{"compound": "RuHfSr2O6", "space_group": "C2/m, #12", "system": "10 GPa", "method": "r²SCAN", "lattice parameter a [angstrom]": 9.637, "b [angstrom]": 5.547, "c [angstrom]": 5.630, "ρ [g/cm³]": 7.471, "⟨dNN⟩ [angstrom]": 2.073, "Ru-site bond length averaged over the 6 nearest neighbours [angstrom]": 1.958}
{"compound": "Cr2TaWN4", "space_group": "P3", "method": "GGA-PBEsol", "magnetization M [μB per atom]": 0.22}
{"compound": "ordered Ta0.5Nb0.5C", "space_group": "Cm, #8", "system": "at the lattice parameters of TaNbN2", "method": "r²SCAN", "⟨dNN⟩ [angstrom]": 2.038, "C-site bond length averaged over the 4 nearest neighbours [angstrom]": 2.060}
{"compound": "Ta4IrCu3Al4", "space_group": "Amm2", "system": "at 10 GPa", "method": "r²SCAN", "calculated band gap [eV]": 0.00}